Calculated properties

r²SCAN+D3(BJ) predicts that Nb3TeI7 in P3m1 has an electron effective mass m* of 0.91 m_e.

r2SCAN gives Ga2F3 (gallium fluoride) in C2/m (at 8 GPa) an electron effective mass m* of 0.54 m_e.

WC predicts that Mg2HgCdTe4 (magnesium mercury cadmium telluride) in P3m1 has an electron effective mass m* of 0.07 m_e.

PBEsol+D3 predicts that zinc oxide in R3m has an electron effective mass m* of 0.14 m_e. As measured, ZnO (P63mc) has an electron mass of 0.28 m_e (density-of-states).